DFT results

1. a Si dangling bond (backed by two Si and one Ge) near the interface of SiO2 on Si0.5Ge0.5(001) strained to Si, 0.8 Å into the Si0.5Ge0.5 from interface 2, total charge +1, reaction: Si-H + H in a bond of the channel → bare Si + H2: r2SCAN + harmonic transition-state theory (remark: one path at one site in one model; only H's modes are counted; no tunnelling; the same calculation in HSE06 missed its lab check) kinetic isotope effect on the reverse rate, hydrogen over deuterium (at 125 °C) 2.5, kinetic isotope effect on the reverse rate, hydrogen over deuterium (at 400 °C) 2.2